Simulation summary

Formula, Space group, Case, Method, Remark, Result
C8H8N2O2, "C2/c, #15", under 3 GPa pressure, OFR2, -, calculated min. direct gap 2.587 eV
CoNi2Rh3Al6, "Pm, #6", -, r2SCAN+rVV10, doubtful: it includes the strain energy of another functional's geometry, ΔE_f -0.9 eV per atom